First-principles data

Compound, System, Method, Remark, Result
otherwise H-saturated Si(001)(2×1), "reaction SiH3CH3(g) → SiH2CH3* + H* (dissociative adsorption) at the two atoms of one dimer (bare Si and bare Si), 2.36 nm² supercell", transition-state theory on HSE06-D3(BJ)//r2SCAN+rVV10 with a CCSD(T) cluster correction, r2SCAN+rVV10 missed its lab check on barriers, "log10 k (s⁻¹) for barrier crossing from the adsorbed state, 800 °C 10.4; log10 k (s⁻¹) for barrier crossing from the adsorbed state, 1000 °C 10.6"
a-InGaZnO4 model prepared by cooling at 3 K/ps, "O atom (bonded to 2 In and 1 Zn; 3.34 Å from the defect) at interstitial H (charge -1; as a hydroxyl; nearest metals Zn at 2.3 Å, Zn at 2.5 Å, In at 2.6 Å, In at 2.6 Å and Ga at 3.0 Å)", r²SCAN, "not checked against measurements; a learned potential made the glass; it may ionize in a larger cell; metals trap two of the electrons, and in HSE06 such forms are almost never as stable as charge +1; without the cell's charged background, about 0.2 eV higher per unit of positive charge; with the core hole its sign may differ", "O 1s binding energy shift in the initial-state approximation, relative to the O mean in the pristine film -0.73 eV; initial-state O 1s core-level binding energy shift relative to the same atom in the defect-free structure 0.01 eV"
"free-standing HfO2 slab (parent phase: tetragonal P42/nmc, orientation: (101), cation layers: 2)", "4 oxygen per 45 Å² of each face exchanged for 2 fluorine apiece, indices for lattice parameters 3.6, 3.6 and 5.2 Å", PBEsol on r2SCAN+rVV10 geometries, not checked against measurements, "bulk energy difference ΔE, parent phase minus monoclinic (P21/c) phase 134.8 meV per cation"
vitreous Si2N2O, "one triplet O2 molecule, at the migration bottleneck of one glass model, centred 1.92 Å from the nearest atom before gas insertion, tightest contact 1.99 Å from guest O to host Si", rev-vdW-DF2 on r2SCAN+rVV10 geometries, "not checked against measurements; a learned potential made the glass; the search can miss sites where the gas takes an electron or reacts; for the intact gas, which may also react with the glass; the gas reacts beyond the saddle; the gas is partly an ion, which semilocal DFT favours; some of the gas's spin passes to the glass", "activation energy for permeation, from the gas phase to the top of the easiest path through the glass 2.39 eV; diffusion barrier (highest point on the lowest-barrier path through the glass, relative to the lowest-energy site) 2.71 eV"